When a free-standing HfO2 slab (parent phase: polar orthorhombic Pca21, orientation: (110), cation layers: 8) (polar axis ∥ c, double-sided H2O adsorption at 4 per 36 Å² per face) is calculated with r²SCAN+rVV10 (remark: not checked against measurements), the longitudinal surface stress along the 5.04 Å edge of the surface cell (negative if compressive) is -0.78 N/m, the surface stress τ transverse to the 5.04 Å unit-cell edge (τ > 0 tensile) is -0.49 N/m and the absolute shear surface stress along the 5.04 Å lattice vector is 0.00 N/m. We ran r²SCAN+rVV10 on a free-standing Hf0.5Zr0.5O2 slab (parent phase: polar orthorhombic Pca21, orientation: (001), cation layers: 6) (polar c axis, alternating Hf/Zr planes, 1 × (F⁻ added to the positive face, O → F on the negative face) per 26 Å² surface cell) (remark: not checked against measurements) and found that its longitudinal surface stress along the 5.04 Å edge of the surface cell (negative if compressive) is 1.80 N/m, its surface stress τ transverse to the 5.04 Å unit-cell edge (τ > 0 tensile) is -0.47 N/m and its absolute shear surface stress along the 5.04 Å lattice vector is 2.15 N/m.